When TiCl4 on clean monoclinic ZrO2(-111) (coverage 0.75 × 10¹⁴ cm⁻², molecular state) is calculated with HSE06-D3//r2SCAN+rVV10 (remark: not checked against measurements), the adsorbate binding energy Eb (more negative = stronger binding) is -3.39 eV.

We ran HISS + transition-state theory with a kT/h prefactor on a C_3≡Si• defect near the interface of SiO2 on the polar faces of 4H-SiC (0.8 Å into the 4H-SiC from interface 1, the Si face, (0001), of 4H-SiC against SiO2, total charge 0, reaction: Si• + H2 → Si-H + H) (remark: one path at one site in one model; the released atom ends up bonded, not free; the same calculation in HSE06 missed its lab check) and found that its log10(kf/s⁻¹) with zero-point energy correction at 125 °C is 0.7, its log10(kf/s⁻¹) with zero-point energy correction at 400 °C is 5.9, its log10(k_rev/s⁻¹) with zero-point energy correction at 125 °C is -15.9 and its log10(k_rev/s⁻¹) with zero-point energy correction at 400 °C is -3.9.

When the reaction H2* + O* → OH* + H* on Ru(0001) precovered with 11.8 O per nm² (in-plane cell area 1.02 nm²) is calculated with harmonic transition-state theory on r2SCAN+rVV10//rev-vdW-DF2 (remark: the same calculation in rev-vdW-DF2 missed its lab check on clean surfaces' barriers), the 300 °C reverse rate constant per site at unit coverages, log10(k/s⁻¹) is 0.9.

We ran r2SCAN ΔSCF on r2SCAN+rVV10 geometries on a surface Ga atom (bonded to 3 O, and to F of the adsorbate; 1.6 Å below the adsorbate-free surface's top heavy atom) beside reacted F2 (split into F (on Ga and Zn) and F (on Zn)) on bare a-InGaZnO4 surface (adsorbed at a surface density of 0.86 × 10¹⁴ per cm²) (remark: its lab check passed, but had no case like this; one small patch, and a learned potential made the glass; other products may be lower) and found that its ΔBE(Ga 2p3/2) vs. the substrate peak is 0.02 eV, its Ga 2p3/2 initial-state shift vs. the substrate line is -0.49 eV and its relaxation contribution to the Ga 2p3/2 chemical shift with respect to the substrate peak is 0.51 eV.

When polar orthorhombic (Pca21) ZrO2 with Ti on 18.8% of the cation sites (stress-free, one quasi-random Zr26Ti6O64 cell, single domain, axis 1 the long one and 3 along the polarization as counted from fluorite) is calculated with LDA (remark: not checked against measurements; functionals disagree widely), the e33 is -2.21 C m⁻².

We ran transition-state theory on optB88-vdW//r2SCAN+rVV10 on the reaction Hf(NMe2)4 → Hf(NMe2)3* + NMe2* (Hf(NMe2)4 = tetrakis(dimethylamido)hafnium) at a full inhibitor layer of acetic acid (bound by AcOH → C2H3O2* + ½ H2; 6.7 per nm²), less one molecule per cell, on pristine Cu(111) (1.48 nm² surface unit cell, gas-phase pressure of 10 Pa) (remark: not checked against measurements; the inhibitors move aside, over an unknown barrier; the product can fall back, so it assumes a further step that takes 1 s; with estimated vibrations) and found that its log10 of the site-normalized net reaction rate in s⁻¹ at 150 °C, with competing channels neglected is -11.9, its log10 of the site-normalized net reaction rate in s⁻¹ at 250 °C, with competing channels neglected is -13.1 and its log10 of the site-normalized net reaction rate in s⁻¹ at 350 °C, with competing channels neglected is -14.0.

We ran RPBE//rev-vdW-DF2 on CH2N adsorbed on C54-TiSi2(111) with Si termination (remark: the same calculation in rev-vdW-DF2 missed its lab check) and found that its reaction energy to form it from the gases CH4, NH3 and H2 is 2.00 eV.

When one Ne atom in Si3N4 glass (bottleneck geometry for a single cell: centre to nearest atom of the empty glass 1.18 Å, ring composition 5 Si and 5 N, shortest guest–glass separation Ne···N 2.20 Å) is calculated with PBE0-D3(BJ) on r2SCAN+rVV10 geometries (remark: not checked against measurements; a learned potential made the glass; bonds of the glass change), the Ea for permeation (highest transition state on the easiest route through the glass vs. the free gas) is 4.49 eV and the Ea for diffusion (highest transition state on the easiest route through the glass vs. the most stable site) is 4.10 eV.